Computed values

molybdenite (molybdenum disulfide) (No. 194), aluminum in an interstitial position by r2SCAN+rVV10 with HSE06 band edges (remark: a charge may not be stable; a lower state may be missing) -> (3+/2+) thermodynamic transition level above the valence band edge 0.15 eV, (3+/2+) thermodynamic transition level below the conduction band edge 1.33 eV
clean (001) surface of C54-TiSi2, reaction Mo(MeCp)(CO)2(NO) → O* + C8H7MoNO2* (Mo(MeCp)(CO)2(NO) = dicarbonyl(methylcyclopentadienyl)(nitrosyl)molybdenum), cell footprint 1.57 nm² by r2SCAN+rVV10 (remark: not checked against measurements; other bonds change too; the slab has a lower form) -> reaction energy from the separated reactants to the adsorbed products, with the surface annealed -7.33 eV
Na adatom on free-standing 1H-WSe2 monolayer with a WSe_6 vacancy, one W removed with all six nearest Se, at the saddle point for penetration through the sheet by r2SCAN+rVV10 -> normal distance to the central plane of the 2D layer 0.00 Å, Bader effective charge of Na, positive for electron loss 0.79 e, Hirshfeld spin moment of Na 0.01 μB, total magnetisation 1 μB, r_min(Na–W) 3.24 Å, deformation energy of the sheet 0.07 eV
the gas-phase dissociative electron attachment e⁻ + TaFCl4 → TaCl4⁻ + F by PBE0-D3(BJ)//ωB97X-D3(BJ) (remark: not checked against measurements; a ground state's spin is unsure) -> thermochemical threshold at 0 K 3.45 eV
hydroxylated monoclinic HfO2(-111) surface (2.3 terminal OH/nm², 2.3 bridging OH/nm²), Si atom (in C8H11O2Si; bonded to 2 O and C, and to 2 O of the surface) of the adsorbed product of the step O-H* + SiPh(OMe)3 → O-SiPh(OMe)2* + MeOH, adsorbate coverage of 0.76 per nm² by r2SCAN ΔSCF on r2SCAN+rVV10 geometries (remark: its lab check passed, but had no case like this; the product may have lower forms) -> Si 2p3/2 XPS binding energy referred to the vacuum level of the surface before adsorption and calibrated to a single measured peak 106.73 eV
H-covered Ni(111) at a coverage of 28.9 H atoms/nm², starting from the clean surface, reaction H(g) → H(surface), simulation cell with a 0.62 nm² cross-section parallel to the surface by r2SCAN+rVV10 (remark: this method missed its lab check) -> mean ΔE_rxn from zero up to this coverage -2.69 eV
amorphous Si3N4 with surface densities of 4.3 NH2 and 4.3 NH per nm², reaction N-H* + SiH3(NiPr2) → N-SiH2(NiPr2)* + H2 (SiH3(NiPr2) = (diisopropylamino)silane), cell footprint 1.16 nm² by r2SCAN+rVV10 (remark: its edge-sharing tetrahedra may be unusually reactive; one patch of a glass that a learned potential made; the slab has a lower form) -> length of the Si-N bond created by the reaction, measured in the product 1.71 Å, length of the H-N bond created by the reaction, measured in the product 1.01 Å
In-Ga-Zn oxide (amorphous, 5:1:6 metal atomic ratio), O atom (neighbours Zn at 1.96 Å (which has 4 O), In at 2.11 Å (6 O), Zn at 2.13 Å (5 O), In at 2.14 Å (4 O); 3.0 Å from the defect) at an O vacancy (charge +1; the missing O was bonded to 3 In and 1 Zn; nearest metals Zn at 1.8 Å, In at 2.3 Å, In at 2.5 Å, In at 2.8 Å and In at 2.9 Å) by LAK on r2SCAN geometries (remark: not checked against measurements; a learned potential made the glass; it may ionize in a larger cell; this form is never the stable one in HSE06) -> oxygen-17 isotropic hyperfine coupling (HFC) -62.4 MHz, ¹⁷O HFC tensor principal value of least magnitude -49.0 MHz, ¹⁷O hyperfine principal value (intermediate in magnitude) -49.1 MHz, largest-magnitude principal value of the ¹⁷O hyperfine tensor -89.2 MHz
zvyagintsevite (Pd3Pb), r2SCAN-relaxed structure by LAK -> ρ₀ × λ, isotropic constant electron mean free path 53.4 ×10⁻¹⁶ Ω m²
CH3N(CH3)CHC(CH3)O* decomposition to CH3N(CH)CH3* + CH3CO* on an Ni-terminated δ-Ni2Si(100) slab with axes labelled so that b < a < c by rev-vdW-DF2 (remark: this method missed its lab check) -> transition-state energy relative to the adsorbed reactant 1.29 eV
atomic Ru coadsorbed with a pre-existing CH3 adlayer (5.6 nm⁻²) on Al-terminated RuAl(100), 1.07 nm² of surface per periodic cell by rev-vdW-DF2 (remark: this method missed its lab check on clean surfaces) -> E_f vs. bulk Ru 1.28 eV, coverage-induced change in adsorption energy from the clean surface (positive if weaker) -0.26 eV
oxygen vacancy (V_O) in amorphous InGaZnO4 quenched at 270 K/ps, number of atoms: 168, sample index: 6, Fermi level: CBM, reference: ½O2 by DD-PBE0 (remark: a learned potential made the glass; not checked against measurements) -> ΔE_f(min) + ΔE_m(long-range) for charge state +2 4.07 eV
zircon-type hafnium silicate, substitutional aluminum on the hafnium site by DFT (r2SCAN) -> number of unpaired spins in charge state +1 0.0, number of unpaired spins in charge state 0 1, number of unpaired spins in charge state -1 0.0
W at the Mo(110)/bcc Ta(110) coincidence interface, 0.63 nm² of interface per solute atom, supercell with 9:8 surface cells, rotation angle 19.5°, in-plane strains in Ta of 1.1% and 1.1% by DFT-PBEsol (remark: the same calculation in r2SCAN missed its lab check; an idealized interface, with no sites tried inside the Ta; an atom of the conductor has entered the other material) -> Rice-Wang embrittlement energy per solute atom, signed negative for embrittlers and positive for cohesion enhancers, solute ending up on the Ta fracture surface 2.03 eV
interstitial H near the interface of amorphous Al2O3 on β-Ga2O3(-201), 1.1 Å from interface 2 in a-Al2O3, bonded to 1 O for q = +1 and to 1 Ga for q = -1 by DFT (r2SCAN) (remark: one site in one model; shallow levels aren't counted) -> stable charge with the Fermi level at the VBM of β-Ga2O3 1 e, stable charge with the Fermi level at the CBM of β-Ga2O3 -1 e
Σ = 17 [001](410) symmetrical tilt boundary in NaCl-type ZrN by RPBE (remark: not checked against measurements) -> GB energy 1.887 J m⁻²